| Compound | Symmetry | Theory | Result |
|---|---|---|---|
| Pt5PbGe | P4/mmm, No. 123 | PET-OMAD-S (machine-learned potential) | G_Hill 48.62 GPa; Young's modulus E in the Hill approximation 134.4 GPa; C11 247.1 GPa; C12 179.9 GPa; C13 155.3 GPa; C33 241.6 GPa |
| ZrPtAu7 | Imm2, No. 44 | SevenNet-0 (machine-learned potential) | formation enthalpy -0.3 eV/atom |